{"compound": "tetragonal MnRbSe2", "space_group": "I-4m2", "method": "r2SCAN+rVV10", "Mn 3d projected DOS at the Fermi level (states/eV per Mn atom)": 0.35, "Se 4p projected DOS at the Fermi level (states/eV per Se atom)": 0.62}
{"compound": "orthorhombic Sn3Pt2Ba3", "space_group": "Cmcm", "method": "DFT-r2SCAN", "Ba 5d projected DOS at the Fermi level (states/eV per Ba atom)": 0.45, "Pt 5d projected DOS at the Fermi level (states/eV per Pt atom)": 0.27, "Sn 5s projected DOS at the Fermi level (states/eV per Sn atom)": 0.021, "Sn 5p projected DOS at the Fermi level (states/eV per Sn atom)": 0.56}